DFT results

Crystal	Symmetry	System	Method	Remark	Lowest thermodynamically stable charge state [e]
zinc-blende GaP	F-43m, cubic	Ir on the Ga site	HSE06	-	-2
rhombohedral Bi<sub>2</sub>Se<sub>3</sub>	R-3m, rhombohedral	As interstitial defect	HSE06	a lower state may be missing; a further charge may be stable; a charge may not be stable; this method missed its lab check	-1
B1 PbSe	-	C on the Pb site	r2SCAN+rVV10 with HSE06 band edges	a lower state may be missing; a further charge may be stable; this method missed its lab check	0.00
zinc-blende CdTe	F-43m, cubic	Ru on the Cd site	HSE06	-	-1
corundum-type Ga<sub>2</sub>O<sub>3</sub>	-	Li on the Ga site	HSE06	a further charge may be stable	-2
ordered ZnSe<sub>0.25</sub>S<sub>0.75</sub>	P-43m, cubic	Ge on the Zn site, ordered phase of the alloy	DD-RSH-CAM	a charge may not be stable; a further charge may be stable	-1
zircon-type ZrSiO<sub>4</sub>	-	Mn interstitial defect	r2SCAN with HSE06 band edges	a lower state may be missing; the carriers may be the host's own; a charge may not be stable; a further charge may be stable	-3
ordered In<sub>0.25</sub>Al<sub>0.75</sub>P	P-43m, cubic	Rh on the Al site, ordered phase of the alloy	DD-RSH-CAM	-	-2
cubic ZnS	-	Co interstitial defect	r2SCAN with HSE06 band edges	a lower state may be missing; a charge may not be stable	-1
YAG (Y<sub>3</sub>Al<sub>5</sub>O<sub>12</sub>)	Ia-3d, cubic	Cl interstitial defect	r2SCAN with HSE06 band edges	a lower state may be missing; the guest may have taken a host atom's site	-1
AlSb	F-43m, cubic	I on the Sb site	DD-RSH-CAM	a charge may not be stable; a further charge may be stable	-2
GaAlSb2	P-4m2	Re on Al's site, an ordered alloy	DD-RSH-CAM	a charge may not be stable	-1
Bi<sub>3</sub>SbTe<sub>6</sub>	R-3m, rhombohedral	Ar interstitial defect, ordered phase of the alloy	HSE06	a lower state may be missing; the carriers may be the host's own; a charge may not be stable; a further charge may be stable; this method missed its lab check	0.00
cubic ZnSe	-	C on the Zn site	HSE06	a charge may not be stable; a further charge may be stable	-2
ordered GeSe<sub>0.25</sub>S<sub>0.75</sub>	P-1, triclinic	C on the S site, alloy with ordered site occupancy, 2i crystallographic site with 3 adjacent germanium atoms, 2.43 Å away on average	DD-RSH-CAM	a further charge may be stable	-2
HfSiO4	I41/amd	interstitial Ni	r2SCAN with HSE06 band edges	a lower state may be missing; a further charge may be stable; the carriers may be the host's own; a charge may not be stable	-4
alpha-Si<sub>3</sub>N<sub>4</sub>	P31c, trigonal	Y on the Si site, 6c Wyckoff site, 4 N neighbors, mean distance 1.74 Å	DD-RSH-CAM	the carriers may be the host's own; a charge may not be stable; this method missed its lab check	-5
ordered Ga<sub>0.25</sub>Al<sub>0.75</sub>P	P-43m, cubic	Co on the Ga site, ordered phase of the alloy	HSE06	this method missed its lab check	-1
2H-MoSe<sub>2</sub>	-	Au on the Mo site	DD-RSH-CAM	a charge may not be stable; a further charge may be stable	-1
ScAl7N8	Cm	interstitial Au, an ordered alloy	DD-RSH-CAM	a lower state may be missing; a charge may not be stable; a further charge may be stable; this method missed its lab check	-3
ZnInGaO4	R3m	interstitial Au	DD-RSH-CAM	a further charge may be stable; a lower state may be missing; this method missed its lab check	0.00
zinc-blende InSb	F-43m	Ag on In's site	HSE06	a further charge may be stable; a charge may not be stable; this method missed its lab check	-2
Si2CN4	Aea2	Be on Si's site	DD-RSH-CAM	-	-2
BiSbTe<sub>3</sub>	P2/m, monoclinic	Ga on the Sb site, ordered phase of the alloy	DD-RSH-CAM	a further charge may be stable; a charge may not be stable; a lower state may be missing; this method missed its lab check	-2
α-Bi<sub>2</sub>Te<sub>3</sub>	-	Ni on the Bi site	HSE06	a charge may not be stable; a further charge may be stable; this method missed its lab check	-2
rhombohedral BaTiO3	R3m	Rh on Ti's site	DD-RSH-CAM	the carriers may be the host's own; a charge may not be stable; a further charge may be stable	-3
ordered Hf<sub>0.5</sub>Zr<sub>0.5</sub>O<sub>2</sub>	P-1, triclinic	Co interstitial defect, ordered phase of the alloy	DD-RSH-CAM	a lower state may be missing; this method missed its lab check	-1
wurtzite CdS	-	Bi on the Cd site	DD-RSH-CAM	a further charge may be stable	0.00
galena (PbS)	-	Fe interstitial defect	r2SCAN+rVV10 with HSE06 band edges	a lower state may be missing; a further charge may be stable; this method missed its lab check	0.00
ordered Mg<sub>0.125</sub>Zn<sub>0.875</sub>Se	F-43m, cubic	As on the Zn site, ordered alloy, Wyckoff position 4b, coordinated by 4 Se at an average distance of 2.47 Å	DD-RSH-CAM	-	-1
MgAl<sub>2</sub>O<sub>4</sub> spinel	Fd-3m, cubic	W interstitial defect	DD-RSH-CAM	a lower state may be missing; a further charge may be stable; this method missed its lab check	-3
ordered AlSb<sub>0.75</sub>As<sub>0.25</sub>	P-43m, cubic	Ge on the Al site, ordered phase of the alloy	DD-RSH-CAM	a lower state may be missing; a charge may not be stable; a further charge may be stable; this method missed its lab check	-1